Simulation summary

Zr3In(10-10) (P63/mmc), 10.8 Å film
functional: vdW-DF3-opt2
electron work function: 3.64 eV

BaCaNi(010) (P21/m), 4.2 Å film
functional: PBEsol
electron work function: 2.58 eV

Ca3Ni2Sn4(010) (C2/m), 6.8 Å film
functional: HSE06
electron work function: 3.75 eV

CaZr4Zn5 (P4/mmm), (101) surface, 6.6 Å film
functional: PBEsol
electron work function: 3.77 eV

Pd2Au(001) (C2/c), 4.6 Å film
functional: PBEsol
electron work function: 5.52 eV

BaCaAg2Zn2 (P-3m1), (11-20) surface, 7.0 Å film
functional: r2SCAN+SOC
electron work function: 3.06 eV

Sr3As2(100) (Immm), 6.8 Å film
functional: HISS
electron work function: 3.18 eV

Pt3Si (C2/m), (010) surface, 3.9 Å film
functional: r²SCAN
electron work function: 5.14 eV